First-principles data

## Y2ScHfAs4 [P2/m]
DFT-r2SCAN results
partial DOS of Y 4d states at EF per eV and Y atom: 0.27
partial DOS of Sc 3d states at EF per eV and Sc atom: 0.31
partial DOS of Hf 5d states at EF per eV and Hf atom: 0.49
partial DOS of As 4s states at EF per eV and As atom: 0.003
partial DOS of As 4p states at EF per eV and As atom: 0.073

## Ca2Pt3Ge4 [Cmce]
DFT-r2SCAN results
⟨q_Bader⟩(Ca): 1.37 e
⟨q_Bader⟩(Pt): -0.99 e
⟨q_Bader⟩(Ge): 0.05 e

## TiZnSn [Amm2]
DFT-r2SCAN results
(ρλ)_max (worst transport axis): 20.8 ×10⁻¹⁶ Ω m²

## cubic TlAg3TiSe4 [P-43m, No. 215]
r2SCAN+rVV10 results
mean atomic volume: 28.1 Å^3/atom

## monoclinic Li2HfS3 [C2/m, No. 12]
r2SCAN shifted to the HSE06 gap results
refractive index n for 589 nm light polarised normal to (001): 2.56
refractive index nb at 589 nm: 2.73
na(589 nm): 2.73

## tetragonal Fe3Pt [I4/mmm, No. 139]
DFT-r2SCAN results
volume-normalized absorption cross section of a small nanosphere in water (400–700 nm): 15 μm²/μm³
volume-normalized absorption cross section of a small nanosphere in water (700–1350 nm): 5.1 μm²/μm³

## triclinic BiCu2VO6 [P-1, No. 2]
r2SCAN+U results
bismuth 6s occupation number per atom: 1.8
occupied Bi 6s band centre relative to the VBM: -8.40 eV
bismuth 6p occupation number per atom: 1.3
occupied Bi 6p band centre relative to the VBM: -3.46 eV
copper 3d occupation number per atom: 9.2
occupied Cu 3d band centre relative to the VBM: -3.32 eV

## triclinic BaCo(CO3)2 [P-1, No. 2]
r2SCAN+U results
elastic tensor component C45: -1.3 GPa
elastic tensor component C46: -9.3 GPa
elastic tensor component C56: -12.6 GPa

## K3PS3 [P213]
r2SCAN+rVV10 results
shortest P–S bond length: 2.14 Å
shortest K–S bond length: 3.10 Å

## rhombohedral CaNi(SeO4)2 [R-3, No. 148]
r2SCAN+U results
average spin moment per Ni atom including induced moments: 2 μB

## pabstite (BaSnSi3O9)
r2SCAN shifted to the HSE06 gap results
RI (long-wavelength limit): 1.63
electronic part of the relative permittivity (εel): 2.66
index of refraction at 589 nm: 1.64
birefringence Δn at long wavelengths: 0.017
birefringence Δn at 589 nm: 0.017
Abbe value: 70
experiment: refractive index = 1.685 (pabstite, at 589 nm, in the basal plane)

## tetragonal FrAl(NH2)4 [P4/n, No. 85]
DFT-HSE06 results
calculated Eg^dir: 4.69 eV
calculated energy gap including spin-orbit interaction: 4.61 eV
calculated direct band gap with SOC: 4.70 eV